Within HSE06, N_O in a-InGaZnO4 (cooling rate 3 K/ps) (at an O site originally bonded to Ga at 1.85 Å, Zn at 2.03 Å, Zn at 2.07 Å, Zn at 2.09 Å, Fermi level at the conduction band minimum, against ½N2 and ½O2) (remark: a learned potential made the glass; not checked against measurements, and a related check on crystals missed; a single hole may be bound too weakly; one site in one model; includes a lasting rearrangement of the glass) is found to have a formation energy (charge 0) of 4.69 eV.

Within transition-state theory on HSE06-D3(BJ)//r²SCAN+rVV10, methanesulfonic acid adsorbed on amorphous Al2O3 with 7.2 OH per nm² (1.11 nm² cell) (remark: not checked against measurements; one patch of a glass that a learned potential made; the slab has a lower form) is found to have a Arrhenius activation energy of molecular desorption (250 °C) of 1.41 eV, a log10 of the rate constant of molecular desorption in s⁻¹ (150 °C) of 1.6, a log10 of the rate constant of molecular desorption in s⁻¹ (250 °C) of 4.9, a log10 of the rate constant of molecular desorption in s⁻¹ (350 °C) of 7.1 and a log10 of the rate constant of molecular desorption in s⁻¹ (450 °C) of 8.6.